{"formula": "MgBa5", "sg": "P4/mmm", "xc": "PET-OMat-S (machine-learned potential)", "shear modulus (Hill average) [GPa]": 5.94, "Young's modulus (Hill average) [GPa]": 14.71, "elastic constant C11 [GPa]": 19.03, "elastic constant C12 [GPa]": 2.73, "elastic constant C13 [GPa]": 7.27, "elastic constant C33 [GPa]": 12.20}